First-principles data

We ran DFT-r2SCAN on SnC3Si6 in No. 8 (remark: doubtful: the cell and its end members may not have kept one structure) and found that its energy relative to the composition-weighted average of Sn2Si3 and C2Si3 in their Cm forms is -122.2 meV per atom.